Computed values

formula, system, functional, HOMO level at 1.2 Å separation [eV], HOMO level at 1.3 Å separation [eV]
H + Fe system (two neutral atoms in free space), lowest electronic state found, scalar-relativistic r2SCAN, -4.17, -4.15